Simulation summary

Formula & Space group & Theory & Average volume per atom [Å3/atom] \\
\hline
trigonal LaSiBr & P-3m1 & r2SCAN+rVV10 & 27.5 \\